Computed values

Ag3GaSiO5 in #2
functional: DFT-r2SCAN
formation energy: -1.43 eV atom⁻¹

BaMn3FeF11 in R3c
functional: DFT-r2SCAN
volume per atom: 14.4 Å3/atom

LiMg6GaO8 in #123
functional: AFQMC on the volume (with the RPA's size correction)
B_AFQMC: 148 GPa
AFQMC atomic volume: 9.26 Å3/atom
ΔV/V (AFQMC − DFT): 0.8 %

Na2Cd12Se2S13 in #1
functional: r2SCAN+rVV10
volume per atom: 24.7 Å3/atom

CoNi2Cu2 in #166
functional: DFT-r2SCAN
volume per atom: 10.9 Å3/atom

ZrMnAu2 in #11
functional: DFT-r2SCAN
highest magnetic moment on any atom: 4.12 μB
saturation magnetisation μ_0M_s: 0.00 T
absolute value of the spin polarization at E_F: 0.00 %
energy gain of the FM state over the most stable alternative spin configuration: -85 meV per magnetic atom

MgGa2O2 in #164
functional: DFT-r2SCAN
volume per atom: 13.6 Å3/atom

AuIn2Sn in #166
functional: DFT-PBEsol
net magnetic moment μ: 0.00 μB/atom